First-principles data

Calculations on Sr substituting for K in K2CuNiF6 (space group I4/mmm) (1 in 6) with r²SCAN (remark: doubtful: the cells may be in different spin or electronic states, so their differences needn't come from the stated change) yield a total spin magnetic moment of the cell of 8 μ_B.